DFT results

Ag<sub>2</sub>Cu<sub>2</sub>TiTe<sub>4</sub> (I-42m, no. 121), -0.75% isotropic strain within the (001) plane by r²SCAN+rVV10 -> V/N 25.9 Å³ per atom
potassium tribromide (P-1, no. 2) by MS-PBEl (remark: doubtful: it includes the strain energy of another functional's geometry) -> ΔH<sub>f</sub> -0.96 eV per atom
Li<sub>2</sub>CdSiSeTe<sub>3</sub> (Cm, no. 8) by HSE06 -> ΔH<sub>f</sub> -0.71 eV per atom
Cs2Hg3Pb2S8 (P-1) by HSE06 -> lowest q = 0 optical phonon frequency ν<sub>opt</sub> (minus sign if imaginary) 21.69 cm⁻¹
Ti<sub>5</sub>NbRh<sub>2</sub> (P-4m2, no. 115) by r2SCAN -> ρ 7.033 g/cm^3, average nearest-neighbor distance ⟨d<sub>NN</sub>⟩ 2.575 Å, unit-cell parameter a 5.074 Å, c lattice constant 4.934 Å, average Ti-site bond length (14 nearest neighbors) 2.921 Å
half-Heusler MgPtSb, +0.5% isotropic strain within the (110) plane by HSE06 -> lowest q = 0 optical phonon frequency ν<sub>opt</sub> (minus sign if imaginary) 134.8 cm⁻¹
molybdenum diphosphide (Cmc2<sub>1</sub>, no. 36), -2% isotropic strain within the (100) plane by vdW-DF3-opt1 -> V/N 14.3 Å³ per atom
Ba<sub>2</sub>Mg<sub>2</sub>As<sub>2</sub>O (I4/mmm, no. 139) by SevenNet-0 (machine-learned potential) (remark: doubtful: it relaxed to a cell whose proportions differ from the given one's by over 8%) -> bulk modulus K 65 GPa